Simulation summary

amorphous oxide with a metal composition of In:Ga:Zn = 2:1:1, O atom (bonded to 2 In and 2 Zn at 1.94 to 2.25 Å), pristine, quenched model 2
functional: LAK on r2SCAN geometries
remark: such values missed their lab check; a learned potential made the glass
¹⁷O quadrupolar coupling constant C_Q: -0.99 MHz

gaseous PF2⁻, singlet, anion of: phosphorus difluoride
functional: ωB97X-D3(BJ)
ZPE: 0.103 eV

CH3F on clean α-Al2O3(0001), 0.73 intact molecules per nm²
functional: r2SCAN+rVV10
surface deformation energy: 0.20 eV
E(adsorbate in adsorbed geometry) − E(relaxed free adsorbate): 0.08 eV
interaction energy of the strained adsorbate and surface in the distortion/interaction analysis: -1.36 eV
E_c^nl contribution to E_ads: -0.16 eV
zero-point vibrational energy difference upon adsorption: 0.05 eV
top harmonic vibrational wavenumber of the adsorbate: 3206 cm^-1

solid-phase SbF3, molecular crystal, space group Ama2, 2 formula units per primitive cell
functional: rev-vdW-DF2
remark: this method missed its lab check on differences between like compounds; probably too high, as the crystal has no thermal expansion or disorder; the crystal's bond lengths may be wrong, to judge by measurements
sublimation entropy ΔS_sub at 298 K and 1 bar: 178 J/(mol K)

HF-promoted aqueous Si–Br hydrolysis in SiH(SiH3)2–Br (a model cluster for Si after halogen etching), associative pathway, 3 additional explicit waters, etchant concentration 1 mol/L
functional: PBE0-D3(BJ)/SMD//B3LYP-D4
remark: this method missed its lab check; rough, as its top isn't a saddle
free energy of activation ΔG_act (25 °C, max. rise from reactants or any prior minimum): 34.7 kJ/mol
log₁₀(k_TST/s⁻¹) per bond (25 °C, [etchant] = 1 M): 6.7

Si dangling-bond defect with one Si–O and two Si–Si back bonds near the interface of the HfO2/nitrided SiO2 bilayer on (001)-oriented Si, 0.4 Å into the Si from interface 4, the lower (001) face of Si against SiO2, total charge 0, reaction: Si• + H2 → Si-H + H
functional: HSE06
remark: one path at one site in one model; the released atom ends up bonded, not free; more than one step, with one saddle converged; this method missed its lab check
activation energy of the forward reaction: 0.97 eV

diamond cubic Si [Fd-3m], Ge on Si's site next to interstitial C, charge 0, atom: C with 3 Si at 1.73 to 1.81 Å, part of the defect
functional: HSE06 ΔSCF on r2SCAN geometries
remark: such values missed their lab check; one k-point can split like atoms by about 0.3 eV
C 1s core-level binding energy shift relative to substitutional C on the Si site in charge state 0: -2.56 eV

amorphous oxide with a metal composition of In:Ga:Zn = 5:1:6, In atom (bonded to 5 O at 2.06 to 2.38 Å), pristine, quenched model 2
functional: r2SCAN
remark: such values missed their lab check, which had only other elements; a learned potential made the glass
¹¹⁵In nuclear quadrupole coupling constant (C_Q): -307 MHz
η_Q: 0.60

amorphous In-Ga-Zn oxide (In:Ga:Zn = 2:1:2), Ga atom (bonded to 5 O; 3.25 Å from the defect) at an O vacancy holding one H (charge +1; as H on metal; the missing O was bonded to 1 In and 2 Ga; nearest metals Ga at 2.1 Å, Ga at 2.4 Å, In at 2.7 Å, Zn at 3.2 Å and Zn at 3.2 Å)
functional: r2SCAN
remark: such values missed their lab check; a learned potential made the glass
⁷¹Ga quadrupole coupling C_Q (eQV_zz/h): -28.1 MHz
η_Q: 0.28

pristine Ru(0001), reaction [C4H9S]* + MoO2Cl2 → Cl* + [C4H9S]MoO2Cl* at a full inhibitor layer of butanethiol (bound by BuSH → C4H9S* + ½ H2; 5.7 per nm²), less one molecule per cell,, 1.57 nm² periodic slab model
functional: optB88-vdW//r2SCAN+rVV10
remark: not checked against measurements
reaction energy before product desorption, relative to the separated reactants: -2.61 eV

4H-SiC [P63mc], vacancy of Si, 4H polytype, charge -3, spin 1/2, on the quasi-cubic site of Si, about Cs symmetry, nucleus: C with 4 Si at 1.87 to 1.91 Å, 3.15 Å from the atom with the most spin
functional: PBEsol on HSE06 geometries
remark: a mean over unlike nuclei or directions; rough, as it's sensitive to the k-mesh
isotropic ¹³C hyperfine coupling constant: -4.95 MHz
b(¹³C) (where A∥ = a + 2b): 2.52 MHz

perovskite SrTiO3 with 1 Ba for Sr in 4 formula units, (001) film at -2% biaxial strain, space group Cmm2, pseudocubic axes a ≤ b
functional: PBEsol on r2SCAN+rVV10 geometries
remark: not checked against measurements; for one orientation of the dopants; its symmetry isn't settled
⟨Z*_aa⟩ of Ba: 2.76 e
avg. Ba Born effective charge (BEC, bb component): 2.76 e
Born effective charge along c averaged over all Ba ions: 2.80 e
⟨Z*_aa⟩ of Sr: 2.56 e
avg. Sr Born effective charge (BEC, bb component): 2.56 e
Born effective charge along c averaged over all Sr ions: 2.63 e

β-Si3N4, Al_Si-V_N associate, charge-state-specific ground-state geometry
functional: HSE06
remark: not checked against measurements
(2+/0) defect level above the top of the valence band: 0.94 eV
linear pressure coefficient of ε(+2/0) − E_VBM: -31 meV/GPa
pressure coefficient of E_C − ε(+2/0): 45 meV/GPa

a-Ga-Zn-O (cation ratio Ga:Zn = 1:1), O atom (bonded to 2 Ga and 1 Zn; 2.76 Å from the defect) at interstitial H (charge -1; as a hydroxyl; nearest metals Ga at 2.3 Å, Zn at 2.5 Å, Zn at 2.8 Å, Zn at 2.9 Å and Zn at 3.0 Å)
functional: r2SCAN
remark: such values missed their lab check; a learned potential made the glass; metals trap two of the electrons, and in HSE06 such forms are almost never as stable as charge +1; includes a lasting rearrangement of the glass
¹⁷O quadrupolar coupling constant C_Q: 4.74 MHz
η_Q: 0.74

InAs:C (F-43m, N_C = 2.8×10²⁰ cm⁻³, 1.56% of As sites), neutral dopants in a periodic supercell, lattice constants fixed at the undoped r2SCAN+rVV10 values, without SOC
functional: LAK on r2SCAN geometries
remark: not checked against measurements
free-hole count per dopant: 1

*MoCl5 → *MoCl4 + *Cl on Mo(110) predosed with boron to 23.2 atoms nm⁻², periodic surface cell of 1.12 square nanometres
functional: RPBE//rev-vdW-DF2
remark: the clean surface's value is doubtful; the saddle is mainly another motion than the bond's breaking; it binds differently on the clean surface; further bonds break past the saddle
change in apparent activation energy relative to the clean surface, both measured from the gas phase: 4.33 eV

metathesis reaction Ni(CH2CHCH2)2 + Zn(C2H5)2 → Ni(CH2CHCH2)(C2H5) + Zn(CH2CHCH2)(C2H5) in the gas phase
functional: r2SCAN-D4//ωB97X-D3(BJ)
remark: not checked against measurements; the saddle lies below the separated products
activation enthalpy at 298 K relative to the separated reactants on the singlet surface: -9.4 kJ/mol

adsorbate-free W(110) against non-crystalline Si3N4 with 4.3 NH2 and 4.3 NH per square nanometre, initial uptake of MoCl5 after the inhibitor trimethylamine (100 Pa; a layer with a one-molecule gap in each cell wherever it stays), at 10 Pa precursor
functional: transition-state theory on r2SCAN+rVV10 (no better than guessing on published processes)
remark: this method missed its lab check on sticking probabilities; first steps on ideal surfaces, not a film's selectivity; one patch of a glass that a learned potential made; the slab has a lower form; this approach missed its lab check on selectivity; uptake on Si3N4 may be too high; uptake on W(110) is rough
log10(R_W(110)/R_Si3N4) for uptake at 250 °C: 0.0
log10(R_W(110)/R_Si3N4) for uptake at 400 °C: 0.1
log10(R_W(110)/R_Si3N4) for uptake at 550 °C: 0.5

low-cristobalite SiO2(101) carrying 4.9 single (Q³) SiOH groups per 100 Å², reaction O-SiH2(NEt2)* + NH2 → O-SiH2(NEtCHMe)* + NH3 (hydrogen abstraction by a radical; following O-H* + SiH2(NEt2)2 → O-SiH2(NEt2)* + HNEt2; the grafted Si is bonded to one O of the surface), computational cell spanning 1.63 nm^2
functional: HSE06-D3(BJ)//r2SCAN+rVV10 with a CCSD(T) cluster correction
remark: not checked against measurements; depends by tenths of an eV on whether the radical is hydrogen-bonded; depends on whether the radical takes a hydrogen bond
energy barrier relative to the adsorbed reactants: 0.35 eV
E(TS) − E(separated reactants): 0.29 eV
E_a,rev (from adsorbed products): 1.00 eV
overall ΔE‡ including the desorption step (greatest rise from any state to any that follows it): 0.35 eV

AlZr [Cmcm, orthorhombic], exchange of a host Zr atom with a neighboring Zr vacancy, migration path of 4.08 Å, initial-to-final site vector (0, 0.32, 0.5) in crystal coordinates
functional: RPBE
remark: not checked against measurements
activation barrier for the jump: 3.42 eV

inward hopping of N at the W (110) facet, nitrogen coverage 1.8 nm⁻², from the most favorable site on the surface to the most favorable one at most 2.15 Å beneath it
functional: RPBE + harmonic transition-state theory on rescaled rev-vdW-DF2 geometries and vibrations
decadic logarithm of the 200 °C rate coefficient in s⁻¹: -17.0
decadic logarithm of the 300 °C rate coefficient in s⁻¹: -11.8
decadic logarithm of the 400 °C rate coefficient in s⁻¹: -8.2

amorphous oxide with a metal composition of In:Ga:Zn = 5:1:3, O atom (bonded to 3 In and 1 Zn; 3.24 Å from the defect) at an O vacancy holding two H (charge 0; as two H on metals; the missing O was bonded to 3 In and 1 Zn; nearest metals In at 2.0 Å, In at 2.5 Å, Zn at 2.5 Å, In at 2.7 Å and In at 2.8 Å)
functional: HSE06 on r2SCAN geometries
remark: such values missed their lab check; a learned potential made the glass; includes a lasting rearrangement of the glass
¹⁷O quadrupolar coupling constant C_Q: 1.37 MHz

aqueous [GaCl3(H2O)], tetrahedral, singlet
functional: B3LYP-D4/C-PCM with 12 explicit outer waters
mean distance from gallium to the coordinated chlorine atoms: 2.209 Å
mean bond length ⟨Ga–O_w⟩: 1.887 Å
number of solute–outer water hydrogen bonds with the solute as donor: 2
number of H-bonds accepted from outer-shell waters: 3

sinoite (Si2N2O), O_N-H_i associate, charge -1, spin 1/2, about C1 symmetry, nucleus: Si with 1 O at 1.76 Å, 3 N at 1.77 to 1.82 Å and 1 Si at 2.48 Å, with the most spin
functional: PBEsol on HSE06 geometries
remark: this charge is never the stable one; the isotropic part lacks core polarization
isotropic hyperfine constant a(²⁹Si): -460 MHz
anisotropic ²⁹Si hyperfine constant b (A∥ = a + 2b): -25.6 MHz